Simulation summary

Crystal  Symmetry  Case  Theory  Remark  Phonon thermal conductivity kph at 300 K for a Casimir length of 20 nm [W/(m·K)]  Phonon thermal conductivity kph at 300 K for a Casimir length of 100 nm [W/(m·K)]  Phonon thermal conductivity kph at 300 K for a Casimir length of 1000 nm [W/(m·K)]
4H-SiC  P63mc  Na on Si's site, 4H polytype, quasi-cubic (k) Si site, neutral, 3 unpaired electrons, 1e20 defects/cm³, averaged over directions  PBEsol (partly with r2SCAN force constants) + T-matrix and Boltzmann transport  the same calculation in r2SCAN missed its lab check; leaves out scattering by the defect's spin or reorientation; the change in the bonds probably reaches beyond the atoms calculated; from a small supercell, whose images affect the defect strongly  22.8  45.9  80.5